Calculated properties

According to a collision-limit estimate on r²SCAN-D4//PBE0-D3(BJ) with Lindemann falloff, the gas-phase reaction Ir(Me-amd)(CO)2 → Ir(CO)2 + Me-amd (Me-amd: N,N'-dimethylacetamidinate) (remark: not checked against measurements; spin-orbit coupling is treated only roughly) has an upper-limit log10 k (k in s⁻¹) at 300 °C with 100 Pa of N2 as bath gas of -18.5.
At the transition-state theory on ωB97M(2)//PBE0-D3(BJ) with Lindemann falloff level, the gas-phase reaction Al(dmap)I2 → Al(CH3N(CH2)CH2CH(CH3)O)I + HI (dmap: 1-dimethylamino-2-propoxide) (remark: the same calculation in ωB97M-V missed its lab check on main-group rates; the saddle lies below the separated products; a bond opens before this saddle, over an unknown barrier) shows an upper-limit log10 k (k in s⁻¹) at 300 °C with 100 Pa of N2 as bath gas of -12.7.
At the a collision-limit estimate on r²SCAN-D4//PBE0-D3(BJ) with Lindemann falloff level, the gas-phase reaction vtms → Si(CH3)2(CHCH2) + CH3 (vtms: vinyltrimethylsilane, SiC5H12) (remark: not checked against measurements) shows an upper-limit log10 k (k in s⁻¹) at 300 °C with 100 Pa of N2 as bath gas of -12.5.
At the transition-state theory on ωB97M(2)//ωB97M-V with Lindemann falloff level, the gas-phase reaction MoH2Cp2 → MoCp2 + H2 (remark: the same calculation in ωB97M-V missed its lab check on main-group rates; a bond opens before this saddle, over an unknown barrier; the products need a change of spin) shows an upper-limit log10 k (k in s⁻¹) at 300 °C with 100 Pa of N2 as bath gas of -0.6.
At the transition-state theory on ωB97M(2)//PBE0-D3(BJ) with Lindemann falloff level, the gas-phase reaction Cu(Me-amd) → CuH + CH3NC(CH3)NCH2 (Me-amd: N,N'-dimethylacetamidinate) (remark: the same calculation in ωB97M-V missed its lab check on main-group rates; the saddle lies below the separated products) shows an upper-limit log10 k (k in s⁻¹) at 300 °C with 100 Pa of N2 as bath gas of 2.0.
At the a collision-limit estimate on ωB97M(2)//PBE0-D3(BJ) with Lindemann falloff level, the gas-phase reaction Si3H8 → SiH3SiH2 + SiH3 (remark: not checked against measurements) shows an upper-limit log10 k (k in s⁻¹) at 300 °C with 100 Pa of N2 as bath gas of -10.0.
According to a collision-limit estimate on r²SCAN-D4//PBE0-D3(BJ) with Lindemann falloff, the gas-phase reaction Al(CH3CH(CH2)CH3)2(CH2CHCH2) → Al(CH3CH(CH2)CH3)(CH2CHCH2)(CH3CHCH2) + CH3 (remark: not checked against measurements) has an upper-limit log10 k (k in s⁻¹) at 300 °C with 100 Pa of N2 as bath gas of -7.2.
At the a collision-limit estimate on ωB97M(2)//PBE0-D3(BJ) with Lindemann falloff level, the gas-phase reaction CH3C(O)CHO → OCHCO + CH3 (remark: not checked against measurements) shows an upper-limit log10 k (k in s⁻¹) at 300 °C with 100 Pa of N2 as bath gas of -13.4.
At the a collision-limit estimate on r²SCAN-D4//PBE0-D3(BJ) with Lindemann falloff level, the gas-phase reaction ZrBr3 → ZrBr2 + Br (remark: not checked against measurements; a ground state's spin is unsure) shows an upper-limit log10 k (k in s⁻¹) at 300 °C with 100 Pa of N2 as bath gas of -26.4.
According to a collision-limit estimate on PBE0-D3(BJ) with Lindemann falloff, the gas-phase reaction WOF2 → WF2 + O (remark: not checked against measurements; spin-orbit coupling is treated only roughly; a ground state's spin is unsure) has an upper-limit log10 k (k in s⁻¹) at 300 °C with 100 Pa of N2 as bath gas of -51.4.
At the a collision-limit estimate on ωB97M-V//PBE0-D3(BJ) with Lindemann falloff level, the gas-phase reaction Si(CH3)3(OH) → Si(CH2)(CH3)2(OH) + H (remark: not checked against measurements) shows an upper-limit log10 k (k in s⁻¹) at 300 °C with 100 Pa of N2 as bath gas of -21.4.
At the a collision-limit estimate on PBE0-D3(BJ) with Lindemann falloff level, the gas-phase reaction Al(N(CH3)2)2(Me-amd) → Al(N(CH3)2)2 + Me-amd (Me-amd: N,N'-dimethylacetamidinate) (remark: not checked against measurements) shows an upper-limit log10 k (k in s⁻¹) at 300 °C with 100 Pa of N2 as bath gas of -22.6.
According to a collision-limit estimate on ωB97M-V//PBE0-D3(BJ) with Lindemann falloff, the gas-phase reaction CH2CHCHCCCH2 → CH2CHCCCCH2 + H (remark: not checked against measurements) has an upper-limit log10 k (k in s⁻¹) at 300 °C with 100 Pa of N2 as bath gas of -16.4.
According to a collision-limit estimate on ωB97M-V//PBE0-D3(BJ) with Lindemann falloff, the gas-phase reaction WOCl4 → WCl4 + O (remark: not checked against measurements; unsure, as CCSD(T) disagrees) has an upper-limit log10 k (k in s⁻¹) at 300 °C with 100 Pa of N2 as bath gas of -33.0.
According to a collision-limit estimate on ωB97M(2)//PBE0-D3(BJ) with Lindemann falloff, the gas-phase reaction Rh(Me-amd)(CO)2 → Rh(Me-amd)(CO) + CO (Me-amd: N,N'-dimethylacetamidinate) (remark: not checked against measurements) has an upper-limit log10 k (k in s⁻¹) at 300 °C with 100 Pa of N2 as bath gas of -2.1.
According to a collision-limit estimate on PBE0-D3(BJ) with Lindemann falloff, the gas-phase reaction CH3CH2CCH → CH2CCH + CH3 (remark: not checked against measurements) has an upper-limit log10 k (k in s⁻¹) at 300 °C with 100 Pa of N2 as bath gas of -10.3.